* BaPdZn2(001) slab [Cmcm, orthorhombic], 11.3 Å film: HSE06 calculated band gap Eg 0.00 eV
* chalcopyrite-ordered Ga2AsSb(110) slab, 8.4 Å film: HSE06 calculated band gap Eg 1.41 eV; vs experiment: bulk GaAs0.5Sb0.5 (alloy, F-43m): band gap 0.81 eV